compound & space group & case & functional & remark & heat of formation [eV per atom] \\
\hline
TaPt2Cu & Pmmm & - & OFR2 & - & -0.52 \\
Ge$_7$Si$_9$ & R3m, no. 160 & - & HSE06 & doubtful: it includes the strain energy of another functional's geometry & 0.02 \\
InNSn$_2$ & R3m, no. 160 & - & HSE06 & - & 0.39 \\
In2AsSb & P-4m2 & - & LDA & - & -0.12 \\
Ca$_2$Te$_3$Zn & P6$_3$22, no. 182 & - & AM05 & - & -1.06 \\
ScTi & P$\bar{6}$m2, no. 187 & periodic 1/1 multilayer & PBEsol & - & 0.10 \\
GeNi$_2$Pt$_2$Si & P4mm, no. 99 & - & WC & - & -0.51 \\
Fe$_3$NiTi$_8$ & P422, no. 89 & - & r2SCAN & - & -0.08 \\